NbRuO4 (Cmmm); DFT-r2SCAN (remark: doubtful: the cells may be in different spin or electronic states, so their differences needn't come from the stated change; without LO-TO splitting); maximum zone-center phonon frequency (no LO-TO splitting) 717 cm⁻¹
Ti2FeH2 (I4/mmm); DFT-r2SCAN (remark: without LO-TO splitting); maximum zone-center phonon frequency (no LO-TO splitting) 1313 cm⁻¹
NaIrTe2 (P63/mmc), +1.5% biaxial strain in the (0001) plane; DFT-PBEsol (remark: without LO-TO splitting); maximum zone-center phonon frequency (no LO-TO splitting) 177 cm⁻¹
Be2CdHgTe4 (I-4); DFT-PBEsol (remark: without LO-TO splitting); maximum zone-center phonon frequency (no LO-TO splitting) 463 cm⁻¹
In2GeF4 (I4/mmm); DFT (LDA) (remark: without LO-TO splitting); maximum zone-center phonon frequency (no LO-TO splitting) 365 cm⁻¹
Zn2P (Fm-3m); DFT-r2SCAN (remark: without LO-TO splitting); maximum zone-center phonon frequency (no LO-TO splitting) 171 cm⁻¹
Ga2S2Se (Cc); DFT-PBEsol (remark: without LO-TO splitting); maximum zone-center phonon frequency (no LO-TO splitting) 386 cm⁻¹
GaAl5As6 (C222); DFT-r2SCAN (remark: without LO-TO splitting); maximum zone-center phonon frequency (no LO-TO splitting) 394 cm⁻¹
SrSnF6 (Fm-3m); SevenNet-0 (machine-learned potential) (remark: without LO-TO splitting); maximum zone-center phonon frequency (no LO-TO splitting) 585 cm⁻¹
Ba2Au3Pb (Pmm2); DFT-PBEsol (remark: without LO-TO splitting); maximum zone-center phonon frequency (no LO-TO splitting) 127 cm⁻¹
Ag2SnSTe2 (P3m1); DFT-PBEsol (remark: without LO-TO splitting); maximum zone-center phonon frequency (no LO-TO splitting) 194 cm⁻¹
NaAlSe2 (C2), +1.2% uniaxial strain along [010]; DFT-PBEsol (remark: without LO-TO splitting); maximum zone-center phonon frequency (no LO-TO splitting) 436 cm⁻¹
Cs2LiAlCl6 (Fm-3m), +2.25% biaxial strain in the (111) plane; DFT-PBEsol (remark: without LO-TO splitting); maximum zone-center phonon frequency (no LO-TO splitting) 331 cm⁻¹
ordered NbS0.75Se1.25 (P3m1), +2.4% uniaxial strain along [1-100], other dimensions held; rVV10 (remark: without LO-TO splitting); maximum zone-center phonon frequency (no LO-TO splitting) 337 cm⁻¹
SnCuP (P-62m); PET-OMAD-S (machine-learned potential) (remark: without LO-TO splitting); maximum zone-center phonon frequency (no LO-TO splitting) 252 cm⁻¹
In2BiSbS2 (Cm), -3% uniaxial strain along [010]; SevenNet-0+D3(BJ) (machine-learned potential) (remark: without LO-TO splitting); maximum zone-center phonon frequency (no LO-TO splitting) 257 cm⁻¹